{"formula": "amorphous Si3N4 with 4.3×10¹⁴ cm⁻² NH2 and 4.3×10¹⁴ cm⁻² NH", "case": "reaction Ru(tmm)(CO)3 → Ru(tmm)(CO)2* + CO (Ru(tmm)(CO)3 = tricarbonyl(trimethylenemethane)ruthenium) at a full inhibitor layer of hexafluoroacetylacetone (enol) (bound by Hhfac + NH2* → C5HO2F6* + NH3; 1.7 per nm²), less one molecule per cell,, in-plane cell area 1.16 nm²", "xc": "optB88-vdW//r2SCAN+rVV10", "remark": "not checked against measurements; an unconfirmed saddle; its edge-sharing tetrahedra may be unusually reactive; one patch of a glass that a learned potential made; the slab has a lower form", "transition-state energy (relative to the separated reactants) [eV]": 0.88, "activation barrier (from the adsorbed state) [eV]": 1.82, "shift of the transition-state energy by the inhibitor (inhibited less uninhibited surface, each at its best site) [eV]": 0.17}
{"formula": "clean (110) surface of molybdenum", "case": "reaction Mo(NtBu)2(NMe2)2 → Mo(NtBu)2(NMe2)* + NMe2* (Mo(NtBu)2(NMe2)2 = bis(tert-butylimido)bis(dimethylamido)molybdenum) at a full inhibitor layer of butanal (bound by butanal → C4H7O* + ½ H2; 5.9 per nm²), in-plane cell area 1.54 nm²", "xc": "r2SCAN+rVV10", "remark": "not checked against measurements; a structure isn't fully relaxed; from a constrained structure, not a true saddle", "transition-state energy (relative to the separated reactants) [eV]": 4.75, "activation barrier (from the adsorbed state) [eV]": 5.45, "shift of the transition-state energy by the inhibitor (inhibited less uninhibited surface, each at its best site) [eV]": 9.41}
{"formula": "clean (0001) surface of ruthenium", "case": "reaction HfCp(NMe2)3 → C11H22HfN3* + H* (by C-H scission; HfCp(NMe2)3 = (cyclopentadienyl)tris(dimethylamido)hafnium) at a full inhibitor layer of isopropanol (bound by iPrOH → C3H7O* + ½ H2; 3.8 per nm²), in-plane cell area 1.57 nm²", "xc": "optB88-vdW//r2SCAN+rVV10", "remark": "not checked against measurements; the inhibitors move aside, over an unknown barrier", "transition-state energy (relative to the separated reactants) [eV]": 0.67, "activation barrier (from the adsorbed state) [eV]": 1.49, "shift of the transition-state energy by the inhibitor (inhibited less uninhibited surface, each at its best site) [eV]": 2.84, "reaction energy (from the separated reactants to the adsorbed products) [eV]": 0.01}
{"formula": "a-SiO2 with an OH site density of 4.1 sites/nm²", "case": "reaction [C2H3O2]* + RuCp2 → C5H5* + [C2H3O2]Ru(C5H5) (RuCp2 = bis(cyclopentadienyl)ruthenium) at a full inhibitor layer of acetic acid (bound by AcOH + OH* → C2H3O2* + H2O; 3.4 per nm²), in-plane cell area 1.45 nm²", "xc": "rev-vdW-DF2//r2SCAN+rVV10", "remark": "not checked against measurements; from a constrained structure, not a true saddle; one patch of a glass that a learned potential made; the slab has a lower form", "transition-state energy (relative to the separated reactants) [eV]": 3.21, "activation barrier (from the adsorbed state) [eV]": 3.79}
{"formula": "clean (111) surface of copper", "case": "reaction [C8H17S]* + Ru(EtCp)2 → EtCp* + [C8H17S]Ru(EtCp) (Ru(EtCp)2 = bis(ethylcyclopentadienyl)ruthenium) at a full inhibitor layer of 1-octanethiol (bound by OctSH → C8H17S* + ½ H2; 6.1 per nm²), in-plane cell area 1.48 nm²", "xc": "r2SCAN+rVV10", "remark": "not checked against measurements; an inhibitor lifts off the surface, over an unknown barrier; from a constrained structure, not a true saddle", "transition-state energy (relative to the separated reactants) [eV]": 8.32, "activation barrier (from the adsorbed state) [eV]": 8.77}
{"formula": "a-TiO2 with an OH site density of 4.1 sites/nm²", "case": "reaction O-[C5H13O2Si]* + MoCl5 → O-MoCl4* + [C5H13O2Si]Cl* at a full inhibitor layer of trimethoxy(propyl)silane (bound by Si(nPr)(OMe)3 + H* → SiC5H13O2* + CH4O; 2.0 per nm²), less one molecule per cell,, in-plane cell area 1.46 nm²", "xc": "HSE06-D3(BJ)//r2SCAN+rVV10", "remark": "not checked against measurements; from a constrained structure, not a true saddle; one patch of a glass that a learned potential made; the true top may be higher", "transition-state energy (relative to the separated reactants) [eV]": -0.43, "activation barrier (from the adsorbed state) [eV]": 1.16}
{"formula": "clean (0001) surface of cobalt", "case": "reaction C6H6N* + H2O → aniline + OH* at a full inhibitor layer of aniline (bound by aniline → C6H6N* + ½ H2; 2.0 per nm²), in-plane cell area 1.47 nm²", "xc": "rev-vdW-DF2//r2SCAN+rVV10", "remark": "r2SCAN+rVV10 missed its lab check on layers' densities and losses; an unconfirmed saddle; the reference surface isn't in its lowest form; the saddle covers only part of the step; the top comes before the co-reactant splits", "transition-state energy (relative to the separated reactants) [eV]": -0.42}
{"formula": "a-HfO2 with an OH site density of 6.7 sites/nm²", "case": "reaction O-[C4H12NSi]* + HfI4 → O-HfI3* + [C4H12NSi]I at a full inhibitor layer of bis(dimethylamino)dimethylsilane (bound by SiMe2(NMe2)2 + H* → SiC4H12N* + C2H7N; 1.7 per nm²), less one molecule per cell,, in-plane cell area 1.19 nm²", "xc": "rev-vdW-DF2//r2SCAN+rVV10", "remark": "not checked against measurements; one patch of a glass that a learned potential made", "transition-state energy (relative to the separated reactants) [eV]": 0.31, "activation barrier (from the adsorbed state) [eV]": 1.37, "reaction energy (from the separated reactants to the adsorbed products) [eV]": -0.58, "reaction energy (from the separated reactants to the separated products) [eV]": 0.19}